Li2Sb (space group No. 190), after r2SCAN structural relaxation by r²SCAN with spin–orbit coupling + Boltzmann transport with a constant mean free path (remark: the same calculation in r2SCAN missed its lab check; may not be converged; so anisotropic that a polycrystal's value can lie far from the mean) => apparent carrier conc. n_Hall at 295 K (from magnitude of avg. R_H) 0.0855 ×10²² cm⁻³